First-principles data

antipolar o-HfO2 (Pbca) with 1.56% anion-site C doping compensated by V_O on 1.56% of O sites, relaxed lattice, Hf32CO62 simulation cell by r²SCAN+rVV10 → ECN(Hf) 6.7, mean bond distance of Hf to its bonded neighbours 2.134 Å, ECN(O) 3.4, mean bond distance of O to its bonded neighbours 2.132 Å, ECN(C) 3.9, mean bond distance of C to its bonded neighbours 2.131 Å
superlattice built from repeated rutile TiO2/HfO2 (101) bilayers, 1/3 cation-layer stacking, stress-free Pc structure by r²SCAN+rVV10 (remark: not checked against measurements) → effective co-ordination number of hafnium 6, greatest distance of any Hf atom from its ideal site 0.09 Å, greatest distance of any O atom from its ideal site 0.13 Å
antipolar orthorhombic (Pbca) HfO2 with S on 3.12% of the anion sites, relaxed lattice, Hf32O62S2 simulation cell by r²SCAN+rVV10 → ECN(Hf) 6.7, mean bond distance of Hf to its bonded neighbours 2.142 Å, ECN(O) 3.4, mean bond distance of O to its bonded neighbours 2.137 Å, ECN(S) 3.6, mean bond distance of S to its bonded neighbours 2.474 Å
antipolar orthorhombic (Pbca) Hf0.5Zr0.5O2 with S on 6.25% of the anion sites, unstressed, disorder represented by a single Hf16Zr16O60S4 quasirandom cell by r²SCAN+rVV10 → ECN(Hf) 6.6, mean bond distance of Hf to its bonded neighbours 2.151 Å, ECN(Zr) 6.6, mean bond distance of Zr to its bonded neighbours 2.162 Å, ECN(O) 3.4, mean bond distance of O to its bonded neighbours 2.149 Å